When Sr2AuAs (Fm-3m) is calculated with MACE-MPA-0 (machine-learned potential), the minimum optical phonon frequency ω_min at the Γ point (imaginary modes negative) is 65.28 cm^-1.
We ran MACE-MPA-0 (machine-learned potential) on BaCaMg₂ (P4/mmm) (on the lattice of BaSrMg2) and found that its minimum optical phonon frequency ω_min at the Γ point (imaginary modes negative) is 41.45 cm^-1.
When Ti₂V₂Ru (R3̄m) is calculated with DFT-r2SCAN, the minimum optical phonon frequency ω_min at the Γ point (imaginary modes negative) is 177.9 cm^-1.
We ran DFT-PBEsol on Co₃CdN (Pm3̄m) and found that its minimum optical phonon frequency ω_min at the Γ point (imaginary modes negative) is 152.5 cm^-1.
When Mg₄YSc₃Ir₂ (Amm2) is calculated with DFT-r2SCAN, the minimum optical phonon frequency ω_min at the Γ point (imaginary modes negative) is 88.64 cm^-1.
When Pt₂AuZn₃ (P4/mmm) (at 1.5 GPa) is calculated with DFT-HSE06, the minimum optical phonon frequency ω_min at the Γ point (imaginary modes negative) is 45.64 cm^-1.
When MgHg₃SeTe₃ (R3m) is calculated with DFT (LDA), the minimum optical phonon frequency ω_min at the Γ point (imaginary modes negative) is 16.36 cm^-1.
When Sr4BeCdP2As2 (Pm) is calculated with DFT-r2SCAN, the minimum optical phonon frequency ω_min at the Γ point (imaginary modes negative) is 43.49 cm^-1.